Calculated properties

Calculations on a substitutional phosphorus impurity at the arsenic site in a sheet of AsGeSe (1 in 12) with hybrid DFT (HSE06) yield an IP of 5.4 eV.
With DFT (PBEsol), we obtain for the (10-10) facet of rhombohedral F6HfMn (#148) (8.3 Å film) an IP of 6.0 eV.
With r²SCAN+D3(BJ)-ATM, we obtain for the (010) surface of MgHg2SSe2 (Cmc21) (10.9 Å film) an IP of 5.9 eV.
With HSE03, we obtain for the (100) surface of Ba2AgSbO6 (I4/m) (5.6 Å film) an IP of 6.2 eV.
Calculations on the (11-20) facet of trigonal IrKS2 (#164) (11.0 Å film) with hybrid DFT (HSE06) yield an IP of 3.9 eV.
Calculations on a 2D sheet of monoclinic AlCl6Co (#5) (2 layers) with HLE17 yield an IP of 9.2 eV.
Calculations on the (110) facet of tetragonal ordered Mg0.5Zn0.5S (#122) (7.8 Å film) with BLYP yield an IP of 6.0 eV.
Calculations on the (001) facet of tetragonal BeGeTe4Tl2 (#121) (13.1 Å film) with HSEsol yield an IP of 5.1 eV.
With HSE12s, we obtain for a 2D sheet of AsSSi an IP of 6.1 eV.
Calculations on the (100) facet of tetragonal Al2GaN3 (#119) (7.8 Å film) with DFT (r2SCAN) yield an IP of 5.6 eV.
Calculations on a sheet of Hf3TiS3Se5 (Pm) (1 layer) with HISS yield an IP of 6.5 eV.
With r²SCAN+D3(BJ)-ATM+SOC, we obtain for the (110) facet of monoclinic As2BK3 (#15) (6.3 Å film) an IP of 3.0 eV.
Calculations on a sheet of As2Te3 with hybrid DFT (HSE06) yield an IP of 5.2 eV.
Calculations on the (100) facet of orthorhombic BeS2Zn (#33) (15.5 Å film) with DFT (PBEsol) yield an IP of 6.2 eV.
With DFT (PBEsol), we obtain for the (11-20) surface of MgBe2P2 (P-3m1) (5.4 Å film) an IP of 5.0 eV.
Calculations on the (010) surface of KNO2 (P21/c) (9.5 Å film) with HSEsol yield an IP of 6.2 eV.
With DFT (PBEsol), we obtain for the (0001) facet of hexagonal BiK3 (#194) (5.4 Å film) an IP of 2.4 eV.
With HISS, we obtain for a 2D sheet of O3PdSe an IP of 6.8 eV.
Calculations on the (11-20) surface of RbGaSbH (P3m1) (6.5 Å film) with DFT-LDA yield an IP of 3.7 eV.
With HISS, we obtain for the (100) facet of tetragonal BrEuH (#129) (10.1 Å film) an IP of 4.3 eV.
With hybrid DFT (HSE06), we obtain for the (100) surface of K2HOBr (P21/m) (6.3 Å film) an IP of 5.5 eV.
With TM, we obtain for the (010) facet of monoclinic CaO2 (#15) (5.3 Å film) an IP of 3.1 eV.
Calculations on the (001) surface of LaAs2 (P21/c) (15.2 Å film) with HISS+SOC yield an IP of 3.9 eV.
With DFT (r2SCAN), we obtain for the (11-20) facet of rhombohedral AlCoLa2O6 (#148) (8.0 Å film) an IP of 5.6 eV.